Calculated properties

We ran LDA on monoclinic Bi2TaNbO8 (space group Pm) and found that its hole eff. mass (directional harmonic avg.) is 1.609 m_e.

When the (010) surface of marcasite FeS2 (space group Pnnm) (10.8 Å film) is calculated with PBE (remark: doubtful), the E_vac − E_VBM is 5.04 eV.

We ran PBE on a (100)-oriented surface of orthorhombic TiSi (space group Cmmm) (5.4 Å film) and found that its surface energy is 1.67 J m-2.

We ran MACE-MPA-0 (machine-learned potential) on a (100)-oriented surface of orthorhombic AgCuNiSn (space group Pmn2_1) (4.5 Å film) and found that its surface energy is 0.78 J m-2.